{"compound": "Ca2Ga2SiO6(OH)2", "space_group": "I-42m", "method": "r2SCAN", "remark": "signs depend on the cell's orientation", "ions' part of the Pockels coefficient (r63) [pm/V]": 0.73, "ions' part of the Pockels coefficient (r41) [pm/V]": 0.41}